Sr4As2O(101)/Zn2PN3(100) interface; r2SCAN+rVV10; work of separation 1.17 J/m²; shortest distance across 1.92 Å; interface dipole -1.49 eV
BeS(110) with a Sb(0001) overlayer; r2SCAN+rVV10 with HSE06 band edges (remark: this method failed a lab check: a barrier's change between two metals on one substrate); electron barrier 1.29 eV; hole barrier 2.79 eV
Cu2ZnGeTe4(001) with an YPd3(100) overlayer; r2SCAN+rVV10 with HSE06 band edges (remark: this method failed a lab check: a barrier's change between two metals on one substrate); electron barrier 0.0870 eV; hole barrier 0.302 eV
MgAu(100)/NiSi(001) interface, lattice match 3; r2SCAN+rVV10; work of separation 2.66 J/m²; shortest distance across 2.33 Å; contact potential 0.240 eV
InGaP2(112) [zincblende (110)]/LaFeO3(100) interface; r2SCAN+rVV10; work of separation 1.38 J/m²; shortest distance across 1.95 Å; interface dipole 1.32 eV
MgBe2N2(0001)/CaNb2O4(010) interface; r2SCAN+rVV10; work of separation 0.375 J/m²; shortest distance across 2.72 Å; interface dipole -1.79 eV
AlGaAs2(112) [zincblende (110)]/MoSe2(0001) interface; r2SCAN+rVV10; work of separation 0.257 J/m²; shortest distance across 3.51 Å; interface dipole -0.0333 eV
GaAs/Al0.8125Ga0.1875As on GaAs(001); HSE06+SOC; electron barrier from the first layer into the second 0.189 eV; hole barrier from the first layer into the second 0.474 eV; computed first layer's gap 1.30 eV; computed second layer's gap 1.97 eV